DFT results

[DFT (r2SCAN)] C3V4 (R-3m), (11-20) slab, thickness t = 7.2 Å: density of electronic states g(E) within roughly 0.2 eV on either side of the Fermi level = 0.667 states/eV per atom
[hybrid DFT (HSE06)] In2IrRh (P4/mmm), neutral rhodium monovacancy (VRh), 32-atom simulation cell: density of electronic states g(E) within roughly 0.4 eV on either side of the Fermi level = 0.298 states/eV per atom
[MS1] CMgN2 (I-42d), (110) slab, thickness t = 9.5 Å (remark: doubtful: the cells may differ in a second way, such as a distortion that only some of them made, so their differences needn't come from the stated change): EA = 1.97 eV
[DFT (r2SCAN)] AuGeLaZn2 (I4mm), platinum substituting for gold (PtAu), 1 in every 5 substituted: substitutional energy = -0.73 eV